Computed values

Within PBEsol+D3, hydrophilite (calcium chloride) is found to have a calculated band gap of 5.36 eV. As measured, it has a band gap of 10.5 eV (single crystal, XPS and quantum yield).
tetragonal Co3Pd5 (P4/mmm, #123) ((001) biaxial strain, ε = -1.5%) was studied in LDA, where its net magnetic moment equals 0.90 μB/atom.
tetragonal Li2TlGaSe4 (I-42m, #121) was studied in r²SCAN, where its volume equals 25.0 Å³/atom.
Within PET-OMat-S (machine-learned potential), VMnIrRh (Pmmm) is found to have a volume of 13.4 Å³/atom.
orthorhombic Bi5As4Te (Immm, #71) was studied in PET-OMat-S (machine-learned potential), where its lowest optical phonon at the zone centre (negative if imaginary) equals -90.81 cm⁻¹.
Within rev-vdW-DF2, trigonal Cd3SiS2F6 (P-3m1, #164) is found to have a volume of 16.9 Å³/atom.
Within GGA-PBEsol, CaLu3Se4 (Cmmm) (on the lattice of CaLa3Se4) is found to have an elastic Debye temperature of 169.0 K.
Within RPA@r2SCAN, orthorhombic PbZn2O3 (Immm, #71) (remark: doubtful: it includes the strain energy of another functional's geometry) is found to have a formation energy of -1.42 eV/atom.
Within rev-vdW-DF2, orthorhombic Hf4O4TeS3 (Pmm2, #25) is found to have a volume of 14.3 Å³/atom.
W5MoN6 (P3m1) (-2% biaxial strain in the (0001) plane) was studied in BEEF-vdW, where its calculated band gap equals 0.00 eV.
Within GGA-PBEsol, monoclinic digallium triselenide (+1.8% shear deformation between [100] and [010]) is found to have a mean electron effective mass of 0.13 m_e.
Cr4CN (I-4m2) was studied in MACE-MPA-0 (machine-learned potential), where its volume equals 9.7 Å³/atom.
Within rVV10, hexagonal SnVS2Se2 (P-6m2, #187) is found to have a volume of 22.0 Å³/atom.
AuZn5 (P21/m) (-2.25% biaxial strain in the (010) plane) was studied in MS1, where its density of states within about 0.4 eV of the Fermi level equals 0.248 states/eV per atom.
Within HSE, rhombohedral NaTbO2 (R-3m, #166) is found to have a calculated band gap of 4.54 eV.
D019 Fe3Ga (P63/mmc) (-1% uniaxial strain along [0001]) was studied in r²SCAN, where its calculated band gap equals 0.00 eV.
orthorhombic CsInTe2 (Ama2, #40) was studied in GGA-PBEsol, where its mean electron effective mass equals 0.67 m_e.
Within GGA-PBEsol, tetragonal Mn8Ru3Pd (P4/mmm, #123) (remark: doubtful) is found to have an elastic constant C13 of 150.7 GPa, an elastic constant C33 of 256.8 GPa, an elastic constant C44 of 136.5 GPa, a largest spin moment on one atom of 3.243 μB and a Poisson's ratio (Hill average) of 0.320.
Within r²SCAN, La4BiSe2S (Fmmm) is found to have a formation energy of -2.01 eV/atom.
Within r²SCAN, tetragonal CuMoFe2Pt4 (P4/mmm, #123) is found to have a net magnetic moment of 0.92 μB/atom.
Within SevenNet-l3i5 (machine-learned potential), tetragonal Ba2CuO2F2 (I4/mmm, #139) is found to have a volume of 16.6 Å³/atom.
rhombohedral MgCu4P2 (R-3m, #166) was studied in r²SCAN, where its density of states within about 0.2 eV of the Fermi level equals 0.137 states/eV per atom.
orthorhombic SrGeSe2 (Pmc21, #26) was studied in PET-OMat-S (machine-learned potential), where its bulk modulus equals 34 GPa.
rhombohedral Sc4AuAg2Al (R-3m, #166) was studied in PET-OMAD-S (machine-learned potential), where its formation energy equals -0.49 eV/atom.